When the gas-phase dissociative ionization e⁻ + HfHCl3 → HfHCl2⁺ + Cl + 2 e⁻ is calculated with r²SCAN-D4//ωB97X-D3(BJ) (remark: not checked against measurements), the thermodynamic threshold energy at 0 K is 13.01 eV.